NbTi in I4/mmm, neutral Nb on the Ti site (Nb$_{Ti}$) (next to 6 Nb and 8 Ti), 32-atom supercell | DFT (r2SCAN) | DOS near E$_{F}$ (about ±0.4 eV): 1.563 states/eV per atom